Simulation summary

Within r2SCAN meta-GGA, Y4Rh (I41/amd) is found to have an Y-site V_zz of -3.38 ×10²¹ V/m², an yttrium electric field gradient (EFG) asymmetry parameter of 0.86, a Rh-site V_zz of -25.7 ×10²¹ V/m² and a rhodium electric field gradient (EFG) asymmetry parameter of 0.00.